[r²SCAN] low-density a-InGaZnO4 model with ρ = 5.24 g·cm⁻³, 10 non-hydroxyl O atoms (those within 4 Å of the defect) at interstitial H (charge -1; as a hydroxyl; nearest metals Ga at 2.6 Å, In at 2.7 Å, In at 2.7 Å, In at 2.9 Å and Zn at 3.0 Å) (remark: not checked against measurements; a learned potential made the glass; metals trap two of the electrons, and in HSE06 such forms are almost never as stable as charge +1; includes a lasting rearrangement of the glass; without the cell's charged background, about 0.2 eV higher per unit of positive charge): initial-state ⟨EB(defect) − EB(no defect)⟩ for the O 1s level of the same atoms = -0.06 eV